Ir₃Ni on amorphous Al₂O₃ was studied in r2SCAN meta-GGA (remark: a learned potential made the glass; this method failed a lab check: effective work function on HfO₂), where its EWF equals 4.933 eV. Ti (0001) deposited on ZnO (10−10) was studied in r2SCAN+rVV10 (remark: this method failed its lab check), where its work of separation equals 3.22 J/m2, its work of adhesion Wad (at most 2γ_metal) equals 3.22 J/m2 and its θc equals 70 degrees. Nb (110) deposited on ZrN (110) was studied in r2SCAN+rVV10, where its work of separation equals 3.79 J/m2, its work of adhesion Wad (at most 2γ_metal) equals 3.79 J/m2, its θc equals 58 degrees and its interlayer distance at the interface equals 2.33 Å. Within r2SCAN with hybrid band edges, the GaN/amorphous Zr₀.₉La₀.₁O₁.₁₉N₀.₅₁ interface (remark: a learned potential made the glass) is found to have a VBO (barrier for holes from the semiconductor into the insulator) of -0.196 eV. Within r2SCAN+rVV10, Fm-3m YSb(100) on F-43m YNiSb(100) (remark: this method failed a lab check: work of separation) is found to have a work of separation of 2.20 J/m2. F-43m SiC(110) on F-43m GaN(110) was studied in r2SCAN+rVV10, where its work of separation equals 5.52 J/m2, its min. cross-interface atomic distance equals 1.79 Å and its interface dipole energy equals 0.93 eV. Cu₁₅Si₄ (100)/TiC (100) was studied in r2SCAN+rVV10, where its work of separation equals 2.53 J/m2, its smallest cross-interface atomic separation equals 1.87 Å and its contact potential difference Φ(film) − Φ(substrate) equals 0.08 eV. Within r2SCAN+rVV10 with HSE06 band edges, Pm-3m CoGa(110) on P42/mnm MgF2(110) (remark: this method failed a lab check: a barrier's change between two metals on one substrate) is found to have an Ec − EF at the interface of 3.01 eV and an EF − Ev at the interface of 6.62 eV. Within r2SCAN with HSE06 band edges, the GaN (0001)–Ru₂B₃ interface (remark: this method failed its lab check) is found to have an Ec − EF at the interface of 1.79 eV and an EF − Ev at the interface of 1.36 eV. Within a dielectric-dependent hybrid+SOC, the β-Ga₂O₃/β-AlIn₀.₅Ga₀.₅O₃ interface on β-Ga₂O₃(001) is found to have a ΔEc (second layer relative to the first layer) of 0.167 eV, a computed band gap of the first layer of 5.041 eV and a computed band gap of the second layer of 5.142 eV. Bi (0001) deposited on BaO (001) was studied in r2SCAN+rVV10 (remark: this method failed a lab check: a work of adhesion's change between two substrates), where its work of separation equals 0.41 J/m2, its work of adhesion Wad (at most 2γ_metal) equals 0.41 J/m2 and its θc equals 71 degrees. Within r2SCAN+rVV10, P-4m2 HgCdTe2(001) [zincblende (100)] on Fm-3m BaSe(100) is found to have a work of separation of 0.45 J/m2, a smallest cross-interface atomic separation of 2.86 Å and an interface dipole potential of 0.97 eV. Within r2SCAN+rVV10 with HSE06 band edges, the CaBr₂ (100)/ZnSnAs₂ (110) heterojunction is found to have a ΔEv (film relative to the substrate) of -2.64 eV and a ΔEc (film relative to the substrate) of 2.60 eV. Within r2SCAN+rVV10 with HSE06 band edges, the LaOF (001)/MgCN₂ (01-12) heterojunction is found to have a ΔEv (film relative to the substrate) of -0.85 eV and a ΔEc (film relative to the substrate) of 0.52 eV. Al (111) deposited on Si-terminated La₂SiO₅ (010) was studied in r2SCAN+rVV10 (remark: this method failed its lab check), where its work of separation equals 0.83 J/m2, its work of adhesion Wad (at most 2γ_metal) equals 0.83 J/m2 and its θc equals 101 degrees. Ag(111) on La2SiO5(−101) (X1 oxyorthosilicate structure) was studied in r2SCAN+rVV10 (remark: this method failed a lab check: a work of adhesion's change between two substrates), where its work of separation equals 0.71 J/m2, its work of adhesion Wad (at most 2γ_metal) equals 0.71 J/m2 and its θc equals 115 degrees. Within r2SCAN with HSE06 band edges, Pd on amorphous HfSiO4 (remark: a learned potential made the glass; doubtful) is found to have an EF − Ev at the interface of 3.434 eV. Within r2SCAN+rVV10, P4/nmm LaOBr(001) on P63/mmc Ru(10-10) (remark: this method missed its lab check) is found to have a zero-frequency relative permittivity of the film's bulk crystal in the out-of-plane direction of 11.1 and an optical dielectric constant of the film's bulk crystal along the film normal of 4.27. Within r2SCAN+rVV10 with HSE06 band edges, the GaP (110)/Y₂O₃ (110) heterojunction is found to have a ΔEv (film relative to the substrate) of 3.05 eV and a ΔEc (film relative to the substrate) of -0.42 eV. Si₃Ge (210) [diamond structure (310)]/BiInO₃ (100) was studied in r2SCAN+rVV10, where its work of separation equals 1.68 J/m2, its smallest cross-interface atomic separation equals 1.64 Å and its interface dipole potential equals 0.60 eV. Within r2SCAN+rVV10, P63mc BeO(11-20) on Fm-3m TaC(100) (remark: an idealized interface; this method failed its lab check) is found to have an inverse interface capacitance with both electronic and lattice screening of 0.6 m²/F and a ΔEOT in the static (relaxed-ion) limit of 0.2 Å. P63/mmc Hf(10-10) on P-1 HfZrO4(001) [baddeleyite (001)] was studied in r2SCAN+rVV10 with HSE06 band edges (remark: this method failed a lab check: a barrier's change between two metals on one substrate), where its Ec − EF at the interface equals 0.73 eV and its EF − Ev at the interface equals 4.64 eV. Within HSE06 hybrid DFT, Si→Se substitution at the Er₃Si₅(11-21)/Si(001) junction interface (impurity sheet density 1.69×10¹⁴ cm⁻²) (remark: another sort of site lies lower; a lone dopant may differ; an idealized interface; the same calculation in r2SCAN failed its lab check) is found to have an electron SBH of 0.44 eV and a φB,p of 0.71 eV. Within HSE06+SOC, the GaAs/GaPSb (6.25% Sb) interface on GaAs(001) is found to have a ΔEc (second layer relative to the first layer) of 0.075 eV, a ΔEv (first layer relative to the second layer) of 0.146 eV, a computed band gap of the first layer of 1.304 eV and a computed band gap of the second layer of 1.526 eV.